Calculated properties

orthorhombic C₈H₂₀Cl₄O₆Tc (Fdd2) was studied in hybrid DFT (HSE06), where its computed electronic band gap equals 3.28 eV.
Within hybrid DFT (HSE06), monoclinic CrF₄Rb (C2/c) is found to have a magnitude of the largest Cr magnetic moment within atomic spheres of 2.40 μB.
triclinic C₁₁H₇O₃Re (P1̄) was studied in r2SCAN+rVV10, where its energy spacing of the two uppermost valence bands equals 0.01 eV.
monoclinic BaMnSe₃ (C2/c) was studied in r2SCAN+rVV10, where its formation energy from the elements equals -1.36 eV/atom.
monoclinic Na₃S₆Sb₂Sc (C2/m) was studied in r2SCAN shifted to the HSE06 gap, where its long-wavelength index of refraction equals 2.88, its ε_inf equals 8.28, its n(589 nm) equals 3.40, its long-wavelength refractive-index anisotropy equals 0.425, its birefringence at 589 nm equals 0.817 and its photon energy at which the direct absorption coefficient reaches 1 μm⁻¹ equals 2.50 eV.
Within DFT (r2SCAN), tetragonal Nb₂Ti (I4/mmm) is found to have a L* (CIELAB colour) of 79, an a* coordinate in CIELAB color space of 3, a colour coordinate b* of 1 and a chroma in the CIE L*a*b* colour space of 4.
monoclinic F₆K₂V (C2/m) was studied in r2SCAN+U, where its magnetization equals 0.091 T.
LiScP2O7 (P21) was studied in hybrid DFT (HSE06), where its computed electronic band gap equals 7.05 eV.
Within r2SCAN+rVV10, monoclinic BaBiRh (C2/m) is found to have an interband imaginary permittivity ε″ at 0.5 eV of 15, an interband imaginary permittivity ε″ at 0.75 eV of 18, an interband imaginary permittivity ε″ at 1 eV of 27, an interband imaginary permittivity ε″ at 1.25 eV of 22, an interband imaginary permittivity ε″ at 1.5 eV of 18 and an interband imaginary permittivity ε″ at 2 eV of 13.
monoclinic C₆H₂O₂Br₄ (P2₁/c) was studied in r2SCAN+rVV10, where its computed electronic band gap equals 2.79 eV.
Within r2SCAN+rVV10, tetragonal Br₈NaRbTl₂ (I4̄) is found to have a minimum Tl–Br interatomic distance of 2.60 angstrom, a minimum Na–Br interatomic distance of 3.12 angstrom and a minimum Rb–Br interatomic distance of 3.32 angstrom.
Within DFT (r2SCAN), Mg2Ir3Sn (Cmmm) is found to have an Ir 5d PDOS at E_F (states/eV/Ir atom) of 0.25, a Sn 5s PDOS at E_F (states/eV/Sn atom) of 0.021 and a Sn 5p PDOS at E_F (states/eV/Sn atom) of 0.11.
Within DFT (r2SCAN), BaCu(SeO3)2 (C2/c) is found to have a maximum sphere-projected spin moment of 0.66 μB and an energy by which the best altermagnetic configuration is favored over the best non-altermagnetic one of -8.4 meV per magnetic atom.
Within DFT (r2SCAN), orthorhombic CLiNS (Pnma) is found to have a volume of 15.1 Å³ per atom.
Within DFT (r2SCAN), orthorhombic CaCe₂Pb₃Pt₂Rh (Amm2) is found to have a density of states at the Fermi level with spin-orbit coupling of 0.95 per eV per atom.
tetragonal AgAl₂Y₅ (I4/mcm) was studied in DFT (r2SCAN), where its energy width ΔE of the hyperbolic window equals 0.00 eV and its interband ε_2 averaged over 800–2500 nm equals 42.
Within DFT (r2SCAN), monoclinic CsKO₅Rb₂Sb₂ (Cm) is found to have a formation energy from the elements of -1.65 eV/atom.
monoclinic Mg₂NiZn₂ (C2/c) was studied in DFT (r2SCAN), where its main component V_zz of the EFG tensor at Mg equals 0.54 ×10²¹ V/m², its asymmetry parameter of the electric field gradient at Mg equals 0.56, its unsigned quadrupole coupling constant (QCC) of Mg equals 2.60 MHz, its position of the highest-frequency peak in the magnesium NQR spectrum equals 0.739 MHz, its main component V_zz of the EFG tensor at Ni equals 0.96 ×10²¹ V/m² and its asymmetry parameter of the electric field gradient at Ni equals 0.75.
Within r2SCAN shifted to the HSE06 gap+SOC, trigonal BrCl₃Pb₂ (P3m1) is found to have a n_⊥c (λ = 589 nm) of 2.27 and an index of refraction for c-polarized light (589 nm) of 2.12.
monoclinic Cr₂MnNa₃Se₆ (C2/m) was studied in DFT (r2SCAN), where its unsigned quadrupole coupling constant (QCC) of Cr equals 3.18 MHz and its position of the highest-frequency peak in the chromium NQR spectrum equals 1.68 MHz.
monoclinic AlCuV₂ (P2₁/m) was studied in DFT (r2SCAN), where its interband imaginary permittivity ε″ at 0.5 eV equals 58, its interband imaginary permittivity ε″ at 0.75 eV equals 52, its interband imaginary permittivity ε″ at 1 eV equals 33, its interband imaginary permittivity ε″ at 1.25 eV equals 28, its interband imaginary permittivity ε″ at 1.5 eV equals 32 and its interband imaginary permittivity ε″ at 2 eV equals 24.
Within hybrid DFT (HSE06), orthorhombic FeO₄PaRb (Imma) is found to have a computed electronic band gap of 3.59 eV.
Within DFT (r2SCAN), orthorhombic PtTa₂Ti (Ama2) is found to have a ħω_p of 3.44 eV, a root mean square (RMS) electron velocity on the Fermi surface of 4.06 ×10⁵ m/s, a figure of merit ρ_0λ of 17.7 ×10⁻¹⁶ Ω m², an ω_p,min of 3.26 eV, an ω_p,max of 3.57 eV and a ρλ product along the best axis of 16.5 ×10⁻¹⁶ Ω m².
Within DFT (r2SCAN), orthorhombic AlIn₂Pd₈ (Immm) is found to have a formation energy from the elements of -0.51 eV/atom.
Within DFT (r2SCAN), orthorhombic BaRhZn₂ (Cmcm) is found to have a formation energy from the elements of -0.39 eV/atom.
monoclinic Ba₃NS (C2/c) was studied in r2SCAN+rVV10 shifted to the HSE06 gap, where its long-wavelength index of refraction equals 3.12, its ε_inf equals 9.75, its n(589 nm) equals 2.52, its long-wavelength refractive-index anisotropy equals 0.327, its birefringence at 589 nm equals 0.413 and its photon energy at which the direct absorption coefficient reaches 1 μm⁻¹ equals 0.46 eV.
Within DFT (r2SCAN), tetragonal BiLa₅Ru₂ (I4/mcm) is found to have an unsigned quadrupole coupling constant (QCC) of Bi of 107 MHz and a position of the highest-frequency peak in the bismuth NQR spectrum of 17.8 MHz.
tetragonal NiPSiZr (P4/nmm) was studied in DFT (r2SCAN), where its interband imaginary permittivity ε″ at 3 eV equals 16 and its interband imaginary permittivity ε″ at 5 eV equals 12.
Within DFT (r2SCAN), monoclinic Al₃Ca₂InIr₂ (Cm) (remark: metallic, and in good metals electrons carry most of the heat) is found to have a B/G ratio of 1.66, a P-wave velocity V_P of 4.15 km/s, a S-wave velocity V_S of 2.40 km/s, an average speed of sound of 2.66 km/s, a Debye temperature (Θ_D) of 290 K and a κ_L,min of 0.66 W m-1 K-1.
Within DFT (r2SCAN), TiNb5 (Cmmm) is found to have a L* (CIELAB colour) of 78, an a* coordinate in CIELAB color space of 2, a colour coordinate b* of -1 and a chroma in the CIE L*a*b* colour space of 2.
Within DFT (r2SCAN), ZrCuZnSn (Pmmm) is found to have a L* (CIELAB colour) of 75, an a* coordinate in CIELAB color space of -4, a colour coordinate b* of 0.00 and a chroma in the CIE L*a*b* colour space of 4.
Within r2SCAN+rVV10 shifted to the HSE06 gap, monoclinic Ag₃CsSe₂ (C2/m) is found to have a refractive index at 589 nm for light polarized almost perpendicular to the bc plane of 2.81, a n_b(589 nm) of 2.96 and a n at 589 nm along the indicatrix axis 10° from the crystallographic c axis of 3.06.